Simulation summary

## cubic Y2O3 in Ia-3, H at an interstitial site next to Y-site Si (H_{i}–Si_{Y}), charge +1, spin 1/2, on the Y site with 6 O at a mean 2.28 Å, about C1 symmetry, nucleus: H with 1 O at 1.00 Å and 2 Y at 2.64 to 2.71 Å, part of the defect, 2.1 Å from the atom with the most spin
hybrid DFT (HSE06) results
remark: this charge is never the stable one
eigenvalue of A(¹H) closest to zero: 46.2 MHz
¹H principal hyperfine coupling constant (intermediate in magnitude): -55.3 MHz
largest-magnitude principal value of the ¹H hyperfine tensor: -56.3 MHz

## a shorted capacitor of wurtzite AlN (0001) between Ti-ended TiN(111) electrodes, 8 cation planes thick, rock-salt TiN strained to fit the film, abrupt single-domain model, with 2/3 N added for each outermost cation at its top interface, polarized away from the top interface, planes counted from the interface that the polarization points away from
r2SCAN+rVV10 results
remark: not checked against measurements; an electrode reconstructed
average atoms-in-molecules (AIM) charge per cation in cation layer 1: 2.39 e
average atoms-in-molecules (AIM) charge per cation in cation layer 2: 2.40 e
average atoms-in-molecules (AIM) charge per cation in cation layer 3: 2.40 e
average atoms-in-molecules (AIM) charge per cation in cation layer 4: 2.40 e
average atoms-in-molecules (AIM) charge per cation in cation layer 5: 2.40 e
average atoms-in-molecules (AIM) charge per cation in cation layer 6: 2.40 e

## gas-phase dissociative electron attachment e⁻ + PCl2(hmds) → PCl(hmds) + Cl⁻, hmds: bis(trimethylsilyl)amido
r2SCAN-D4//ωB97X-D3(BJ) results
remark: not checked against measurements
0 K thermochemical threshold energy: -0.26 eV

## O vacancy near the interface of ZrO2/SiO2 on the Si(001) substrate, 4.7 Å into the amorphous ZrO2 from interface 3, the second interface of SiO2 with ZrO2, at a site bonded to 3 Zr
TASK results
remark: one site in one model; a metastable level in HSE06; the glass itself may hold the carrier; not converged with the cell's size; the same calculation in HSE06 missed its lab check
0/-1 trap level above the silicon valence band edge: 0.91 eV

## Ga vacancy near the interface of SiO2 on the polar faces of GaN, 3.3 Å into the GaN from interface 1, the Ga face, (0001), of GaN against SiO2, at a site bonded to 4 N
hybrid DFT (HSE06) results
remark: one site in one model; one charge is only metastable; the defect moves or rebonds away from this site; not converged with the cell's size; this method missed its lab check
ε(+4/+3) − E_VBM, GaN: -0.20 eV
distance below the GaN CBM of the Fermi level at which charge states +4 and +3 have equal formation energy: 3.41 eV
Et − Ev (+4/+3), a-SiO2: 0.82 eV
Ec − E(+4/+3), amorphous SiO2: 6.65 eV

## cation-anion co-doped m-ZrO2 (P21/c), Al on 6.25% of cation sites, H on 3.12% of anion sites, stress-free, one quasi-random Zr30Al2O62H2 cell
DFT (LDA) results
remark: not checked against measurements
calculated energy band gap (counting any defect levels): 3.3 eV

## unpassivated Ta(110) surface, reaction AlMe3 → AlMe2* + Me* (dissociative adsorption), 1.23 nm² cell
rev-vdW-DF2//r2SCAN+rVV10 results
remark: r2SCAN+rVV10 missed its lab check on barriers; a barrierless path may exist; a lower path may exist
activation barrier relative to the adsorbed state: 0.19 eV
ΔETS with reactants at infinite separation as reference: -1.54 eV
reverse barrier height Eb,rev: 0.86 eV

## HfZrO4 in Pc, Zr-site Y next to O-site C (Y_{Zr}–C_{O}), polar orthorhombic phase, Hf and Zr in alternate (001) planes, charge +1, on the O site with 2 Zr at 2.04 to 2.16 Å and 1 Hf at 2.13 Å, atom: C with 2 O at 1.49 to 1.50 Å, 2 Hf at 2.11 to 2.33 Å and 1 Y at 2.60 Å, part of the defect
DFT (r2SCAN) results
QTAIM atomic charge of C in the ground state: -0.07 e

## BP:O (F-43m, N_O = 6.7×10²⁰ cm⁻³, 1.56% of P sites), periodic array of neutral dopants, at the undoped r2SCAN lattice, site symmetry 3m, no spin-orbit coupling
LAK on r2SCAN geometries results
remark: not checked against measurements
ΔE on doping of the lowest split CBM level (minority spin): -0.081 eV
spectral weight (SW) of the lowest-energy minority-spin level arising from CBM splitting: 57 %
ΔE_CBM (doped − undoped, 2nd-lowest sublevel, minority spin): 0.114 eV
minority-spin spectral weight of the second-lowest level of the split conduction band edge: 31 %
minority-spin ΔECB of the third-lowest split conduction band edge level on doping: 0.389 eV
share of spectral weight in the third-lowest sublevel of the split CBM, minority spin: 10 %

## Si3N4, recoiling N atom, β-Si3N4 structure, on a threefold axis, bonded to 3 Si, 182-atom cell at 0 K, kicked along [-0.96 1 -0.04 0.97], 15° from pointing at a bonded neighbour, on a line that passes 0.5 Å from the Si atom 1.7 Å ahead, one trajectory after a recoil of 42.8 eV
r2SCAN molecular dynamics results
potential energy relative to the perfect crystal at 2.32 fs: 10.23 eV
potential energy relative to the perfect crystal at 3.77 fs: 25.83 eV
potential energy relative to the perfect crystal at 5.58 fs: 16.09 eV
potential energy relative to the perfect crystal at 7.89 fs: 7.81 eV
potential energy relative to the perfect crystal at 12.16 fs: 12.71 eV
potential energy relative to the perfect crystal at 17.73 fs: 16.81 eV

## diamond cubic Si, C at an interstitial site next to substitutional Sn (C_{i}–Sn_{Si}), net spin 1 μB at charge +1 and 0 μB at charge 0
DD-r2SCAN results
remark: such values missed their lab check
emission FWHM at 0 K for electron capture in charge state +1: 0.13 eV
emission FWHM at 0 K for hole capture in charge state 0: 0.12 eV

## Mn diffusion along the Σ11 (113)[1-10] symmetric tilt grain boundary in fcc Rh
DFT (r2SCAN) results
remark: this method missed its lab check
migration energy of the Mn–vacancy pair on Rh sites along [1-10]: 0.93 eV
migration energy of the Mn–vacancy pair on Rh sites along [33-2]: 1.85 eV
diffusion barrier of the Mn interstitial or interstitialcy along [1-10]: 1.73 eV
diffusion barrier of the Mn interstitial or interstitialcy along [33-2]: 1.73 eV

## cubic diamond (C), Si-vacancy complex (V_{C}–Si_{C}), charge -1, spin 1/2, about C2h symmetry, nucleus: C with 4 C at 1.52 to 1.56 Å, 1.52 Å from the atom with the most spin, mean of 4 alike
PBEsol on HSE06 geometries results
isotropic ¹³C hyperfine coupling constant: -3.00 MHz
b(¹³C) (where A∥ = a + 2b): 1.85 MHz
net spin within the atom's Voronoi cell: 0.010 electrons

## non-crystalline In–Ga–Zn oxide with [In]:[Ga]:[Zn] = 1:4:1, In atom (bonded to 5 O; 2.59 Å from the defect) at interstitial H (charge +1; as a hydroxyl; nearest metals Ga at 2.4 Å, Ga at 2.6 Å, In at 2.6 Å, Zn at 2.8 Å and In at 3.3 Å)
DFT (r2SCAN) results
remark: such values missed their lab check, which had only other elements; a learned potential made the glass; includes a lasting rearrangement of the glass
¹¹⁵In quadrupolar coupling constant C_Q: 244 MHz
η (EFG): 0.24

## gaseous GeBr2I2, name: dibromodiiodogermane
binary-encounter-Bethe (BEB) theory on G0W0 levels//ωB97X-D3(BJ) results
remark: this method missed its lab check
peak electron-impact total ionization cross section (TICS): 22.5 Å²

## reaction Me-amd* → CH3CNCH3* + CH3N* on Al-terminated NiAl(100), Me-amd: N,N'-dimethylacetamidinate
rev-vdW-DF2 results
remark: not checked against measurements
surface reaction energy ΔE, each adsorbate in its own cell: -0.27 eV

## trivalent germanium center back-bonded to three silicon atoms near the SiO2/Si0.75Ge0.25(001) interface (relaxed Si0.75Ge0.25), 0.5 Å into the Si0.75Ge0.25 from interface 2, total charge 0, reaction: Ge• + HF → Ge-F + H
RPBE + transition-state theory with a kT/h prefactor results
remark: one path at one site in one model; the released atom ends up bonded, not free; the products have a lower arrangement; not checked against measurements
log10 of the ZPE-corrected reverse rate constant in s⁻¹ at 125 °C: -0.9
log10 of the ZPE-corrected reverse rate constant in s⁻¹ at 400 °C: 5.0

## monoclinic Ga2O3, Ga-site Ir (Ir_{Ga}), charge +1, spin 1/2, on the Ga site with 6 O at a mean 2.00 Å, about Cs symmetry, nucleus: O with 2 Ga at 1.88 Å and 1 Ir at 1.95 Å, 1.95 Å from the atom with the most spin
r2SCAN on HSE06 geometries results
oxygen-17 quadrupole coupling constant (QCC): 4.95 MHz
net spin within the atom's Voronoi cell: 0.140 electrons

## self-trapped holes (a peroxide at charge +2) in amorphous In-Ga-Zn oxide (In:Ga:Zn = 2:1:3), Fermi level at the conduction band minimum, against the perfect film
HSE06 (relaxed in HSE06) results
remark: a learned potential made the glass; not checked against measurements, and a related check on crystals missed
site-to-site standard deviation of the formation energy with EF at the valence band maximum, q = +2: 0.37 eV

## H3O⁺-assisted cleavage of the Si–O bond by H3PO4 in water for the Si(OSiH3)(OH)2-OSiH3 cluster model of SiO2, 3 further explicit waters, etchant at 1 mol/L, its parts already together, associative path
ωB97M-V/C-PCM//B3LYP-D4 results
remark: this method missed its lab check; in ωB97M-V/SMD it lies below a neighboring minimum, so is no barrier from that side
ΔG(TS3, Si–O cleavage) vs. separated reactants at 25 °C: 74.9 kJ/mol

## gas-phase oxidative addition CuCp + CH3OH → CuH(CH3O)Cp
ωB97X-D3(BJ) results
remark: a species has a lower, rearranged form
Hirshfeld charge of the copper atom in the product: 0.53 e

## alpha-Al2O3, O-site F next to Al-site Ca (F_{O}–Ca_{Al}), charge +1, spin 1/2, about C1 symmetry, nucleus: Al with 6 O at 1.83 to 1.98 Å, 3.28 Å from the atom with the most spin
hybrid DFT (HSE06) results
remark: the isotropic part lacks core polarization
²⁷Al principal hyperfine constant Aii (smallest in magnitude): -8.84 MHz
²⁷Al principal hyperfine constant Aii (middle in magnitude): -11.5 MHz
aluminum-27 A-tensor principal value with the largest magnitude: -11.7 MHz

## α-Ga2O3 (R-3c) doped with Ce on 6.25% of the Ga sites (2.6×10²¹ cm⁻³), periodic array of neutral dopants, at the undoped r2SCAN lattice
DFT (r2SCAN) results
remark: the same calculation in HSE06 missed its lab check; dopant states pin the Fermi level, so the carrier count is an estimate
spin–orbit coupling (SOC) correction to the optical mass for rigid-band filling of the pure host to the same electron density: 0.0 %

## monoclinic HfO2 in P21/c, Nb on Hf's site next to Sn on Hf's site, charge -2, spin 1/2, about C1 symmetry, nucleus: O with 3 Hf at 2.07 to 2.32 Å and 1 Nb at 2.27 Å, 2.27 Å from the atom with the most spin
r2SCAN on HSE06 geometries results
remark: in a test radical the isotropic part was over 25% off the all-electron value
¹⁷O isotropic hyperfine coupling constant: -3.57 MHz
¹⁷O dipolar hyperfine coupling T (A∥ = a_iso + 2T): -3.30 MHz